DFT results

formula	symmetry	case	method	remark	result
diamond cubic Si	Fd-3m, #227	B on a lattice site next to a monovacancy, N↑ − N↓ equivalent to 1 μB at q = 0 and 2 μB at q = -1	r²SCAN	the spin is unsure; such values missed their lab check	reorganization energy in charge state 0, from the optimized geometry of charge state -1 0.13 eV; S$_{HR}$ in charge state 0, from the geometry of charge state -1 10; effective phonon energy ħΩ in charge state 0, along the 0/-1 configuration coordinate 13 meV; reorganization energy in charge state -1, from the optimized geometry of charge state 0 0.19 eV; S$_{HR}$ in charge state -1, from the geometry of charge state 0 13; effective phonon energy ħΩ in charge state -1, along the 0/-1 configuration coordinate 15 meV
amorphous Al$_2$O$_3$ surface bearing 7.2 OH groups per nm²	-	methoxytrimethylsilane adsorbed, A = 1.11 nm², P = 10 Pa	transition-state theory on rev-vdW-DF2//r²SCAN+rVV10	not checked against measurements; one patch of a glass that a learned potential made; the slab has a lower form	log10 θ$_{eq}$ of the intact molecule at 250 °C, neglecting reactions -5.8